First-principles data

Crystal; System; Functional; Remark; Energy relative to the wurtzite film [meV per formula unit]
planar-constrained hexagonal h-AlN with 16.7% of the cations replaced by Mg and 8.33% by Ta; clamped to the wurtzite phase's (0001) plane at -2% biaxial strain, one quasi-random Al36Mg8Ta4N48 cell; PBEsol; not checked against measurements; 438.1